- Cu2O (Cmcm), (110) slab, Cu termination above O: r²SCAN change in distance of the outermost Cu atoms from the slab midplane on relaxation -2.03 Å
- cubic Laves phase SrRh2, (100) slab, half a plane of Sr termination above 2 Rh: r²SCAN change in distance of the outermost Sr atoms from the slab midplane on relaxation 0.01 Å
- GdRu2P2 (I4/mmm), (101) slab, P termination above Ru: r²SCAN change in distance of the outermost P atoms from the slab midplane on relaxation 0.04 Å
- monoclinic LaPt2Ge2 (P2_1/c), (10-1) slab, half a plane of Pt termination above Pt, LaGe, Ge, Ge, LaGe, Pt, 2 Pt and Pt: r²SCAN change in distance of the outermost Pt atoms from the slab midplane on relaxation -0.21 Å
- Sn(SCN)F (Pnma), (001) slab, S termination above SnC: r2SCAN+rVV10 change in distance of the outermost S atoms from the slab midplane on relaxation -0.01 Å
- CsV(SO4)2 (P-3), (0001) slab, half a plane of Cs termination above O: r2SCAN+U change in distance of the outermost Cs atoms from the slab midplane on relaxation -0.46 Å
- CaIr2ZnSi (P4/nmm), (112) slab, Si termination above Ir: r²SCAN change in distance of the outermost Si atoms from the slab midplane on relaxation -0.23 Å
- CaMg4Sn2 (P4_2/mnm), (100) slab, half a plane of Ca termination above Mg: r²SCAN change in distance of the outermost Ca atoms from the slab midplane on relaxation -0.48 Å
- Na4FeO4 (P-1), (001) slab, Na termination above O: r2SCAN+U change in distance of the outermost Na atoms from the slab midplane on relaxation -0.42 Å
- antiperovskite Mn3AgN, (111) slab, half a plane of N termination above Mn3Ag: r²SCAN change in distance of the outermost N atoms from the slab midplane on relaxation -0.28 Å
- CuTi(PO4)2 (P2_1/m), (010) slab, O termination above O and CuTiP2O4: r²SCAN change in distance of the outermost O atoms from the slab midplane on relaxation -0.25 Å
- thorianite (ThO2), (110) slab, half a plane of ThO2 termination above ThO2: r²SCAN change in distance of the outermost Th atoms from the slab midplane on relaxation -0.23 Å, change in distance of the outermost O atoms from the slab midplane on relaxation -0.11 Å